Computed values

compound  space group  case  theory  electron affinity [eV]
NiPSe3(001) surface  C2/m, monoclinic  top layer 3 Se, then P, from the bulk band edges  r2SCAN+rVV10  4.44